Nb2O3 in R-3, (10-11) face, 12.5 Å film / N12-SX / ionization energy: 4.79 eV
MgZn2S3 in I-4m2, (100) face, 7.7 Å film / r²SCAN+D4 / ionization energy: 6.50 eV